Calculated properties

The band of the torsion of OH bonded to Si (one mode per cell) at the reacting site before the step Hf-O-H* + TiCl4 → Hf-O-TiCl3* + HCl (earlier: HfCl4 binds at O-H and loses Cl as HCl, then H2O replaces the grafted group's Cl with OH, releasing HCl (three times)) on low-cristobalite SiO2(101) (single-silanol coverage: 4.9 nm⁻²) (1.6 nm² cell) was studied in PBEsol (remark: not checked against measurements; rough, from few k-points), where its IR band intensity per simulation cell (sum over both field directions parallel to the surface) equals 87 km/mol.